{"formula": "beta-CsCrCl3(100)", "case": "18.6 Å thick layer", "xc": "DFT (r2SCAN)", "remark": "not the ground state", "maximum spin magnetic moment on a single atom [μ_B]": 3.751}